First-principles data

At the DFT-LDA level, Co substituting for Al at the Σ9 (221)[1-10] symmetric tilt grain boundary in CsCl-type RuAl (3.75 solute atoms per nm²) shows a Co solute magnetic moment of 0.99 Bohr magnetons.